Ba3Lu4O9 (R3, no. 146), uniaxial [1-100] strain of -0.75% | PET-OMat-S (machine-learned potential) | strain energy Es 0.484 meV per atom | uniaxial tensile stress (negative in compression) -1.283 GPa
Ca3MgO4 (Cmmm, no. 65), +1.6% strain along [001], no Poisson relaxation | PBEsol | calculated direct gap Eg,dir 3.887 eV
In5As4Sb (Imm2, no. 44) | HISS | calculated Eg 0.5 eV
Cs4Cd2Se3S (Cm, no. 8) | MACE-MPA-0 (machine-learned potential) | bulk modulus B 16 GPa
Ca2Zr3O8 (C2/m, no. 12) | mBEEF (remark: doubtful) | harmonic average of the effective mass of holes over crystal directions 2.189 m0
WTa2Mo3 (Cmm2, no. 35) | r²SCAN | EPC constant λ 0.279 | electronic mean free path ℓ at 300 K 14.36 nm
In2NP (R3m, no. 160) | PBEsol+SOC | average DOS within approximately ±0.2 eV of the Fermi level 0.123 states/eV per atom
K2HgSe (Fm-3m, no. 225) | PET-MAD-S 1.6 (machine-learned potential) | cell volume per atom 31 Å^3/atom